Calculated properties

formula & system & theory & remark & length of the jump through the saddle point [Å] & Δr$_{max}$ of the glass atoms (initial to final state of the jump) [Å] & migration energy E$_{m}$ for that individual jump from its shallower side, computed with coarser settings [eV] & E$_{m}$ of that single hop from its lower-energy site (coarser settings) [eV] \\
\hline
densified amorphous SiO2 & one H2 molecule, at one cell's bottleneck, in a ring of 10 Si and 10 O atoms, centred 1.84 Å from the nearest atom of the undisturbed glass, closest contact H to O 2.16 Å & r2SCAN+rVV10 & the glass is a bond-switching model & 6.3 & 0.2 & 0.33 & 0.81 \\
amorphous HfO$_{2}$ network & one Kr atom, in a ring of 5 Hf and 5 O atoms at the bottleneck of a single cell, with a closest contact of 2.53 Å (Kr–Hf), centered 0.69 Å from the nearest atom in the unperturbed amorphous structure & r2SCAN+rVV10 & a learned potential made the glass; bonds of the glass change; a lower path may be missing & 1.5 & 1.9 & 0.69 & 2.88 \\
C$_{96}$H$_{54}$ model of a-C:H at 36 at% H & one Ne atom, bottleneck of one cell, d(center–nearest atom) = 1.65 Å in the unperturbed host, guest–host d$_{min}$ = 1.85 Å for Ne···H & r2SCAN+rVV10 & the glass is a bond-switching model & 3.5 & 0.6 & 0.28 & 0.85 \\
phosphosilicate glass (PSG) with P:Si = 1:8 (Si$_{32}$P$_{4}$O$_{74}$ model) & one CH4 molecule, bottleneck of one cell, d(center–nearest atom) = 2.82 Å in the unperturbed host, guest–host d$_{min}$ = 2.44 Å for H···O & r2SCAN+rVV10 & the glass is a bond-switching model; bonds of the glass change; the gas only turns or shifts at the saddle; counted from a lower form of the glass; one of the path's saddles is unconfirmed, so the barrier may be too low & 0.1 & 2.4 & 0.81 & 1.06 \\
amorphous SiO$_{2}$ with one OH group per six Si atoms (Si$_{36}$O$_{75}$H$_{6}$ model) & one N2 molecule, bottleneck of one cell, d(center–nearest atom) = 2.33 Å in the unperturbed host, guest–host d$_{min}$ = 2.66 Å for N···O & r2SCAN+rVV10 & the glass is a bond-switching model & 5.6 & 1.0 & 0.37 & 0.63 \\
amorphous sp² network of BN & one H2 molecule, passing through a ring of 7 B and 7 N at one periodic cell's bottleneck, centred 2 Å from the nearest atom of the undisturbed structure, closest contact 1.93 Å between H of the gas and N of the glass & r2SCAN+rVV10 & the glass is a bond-switching model; for the intact gas, which may also react with the glass & 5.5 & 0.1 & 0.89 & 1.65 \\
OSG network (SiCOH) of composition Si$_{32}$C$_{16}$O$_{48}$H$_{32}$ whose bridging units are 25% CH$_{2}$ & one N2 molecule, at the bottleneck of one simulation cell, in a ring of 8 Si, 2 C and 6 O atoms, centered 1.65 Å from the nearest atom of the unperturbed glass, shortest contact N–H 2.45 Å & r2SCAN+rVV10 & the glass is a bond-switching model & 10 & 0.2 & 0.77 & 0.81 \\
hydrogenated amorphous SiCN with 39 atomic percent hydrogen (simulated as Si$_{36}$N$_{22}$C$_{28}$H$_{54}$) & one HF molecule, passing through a ring of 13 Si, 10 C and 3 N at one cell's bottleneck, centered 2 Å from the nearest atom of the glass before gas insertion, closest approach H to H 1.58 Å & r2SCAN+rVV10 & the glass is a bond-switching model; for the intact gas, which may also react with the glass & 4.2 & 0.4 & 0.34 & 0.76 \\
amorphous silicon oxyfluoride (SiOF) whose F atomic fraction is 7% (represented by Si$_{36}$F$_{8}$O$_{68}$) & one N2 molecule, diffusion bottleneck in one simulation cell, ring of 9 Si + 9 O, center 1.68 Å from the nearest unperturbed host atom, closest contact d(N–F) = 2.48 Å & r2SCAN+rVV10 & the glass is a bond-switching model & 4.5 & 1.0 & 0.02 & 1.08 \\
organosilicate glass (SiCOH) with one methyl group to three Si (modelled as Si30C10O55H30) & one HCl molecule, at one cell's bottleneck, in a ring of 13 Si and 13 O atoms, centred 1.07 Å from the nearest atom of the undisturbed glass, closest contact H to O 1.76 Å & r2SCAN+rVV10 & the glass is a bond-switching model; one of the path's saddles is unconfirmed, so the barrier may be too low; the top is approximate, as no saddle converged & 2.9 & 1.9 & 0.01 & 0.54 \\
Si$_{28}$B$_{24}$N$_{54}$C$_{8}$H$_{10}$ model of amorphous SiBCN with 8 at.% hydrogen & one Kr atom, one cell's bottleneck, ring composition 3 Si, 4 B, 1 C, 6 N, center 1.44 Å from the nearest unperturbed host atom, shortest guest–host distance 2.46 Å (Kr–H) & r2SCAN+rVV10 & the glass is a bond-switching model; bonds of the glass change & 5.4 & 1.4 & 0.54 & 3.82 \\
Si$_{30}$B$_{8}$O$_{72}$ model of borosilicate glass with four B for every 15 Si & one Ar atom, single-cell bottleneck in a ring containing 8 silicon, 3 boron and 11 oxygen atoms, center-to-nearest-atom distance 1.92 Å in the pristine glass, closest approach 2.67 Å between Ar and O & r2SCAN+rVV10 & the glass is a bond-switching model & 4.4 & 0.5 & 0.47 & 1.18 \\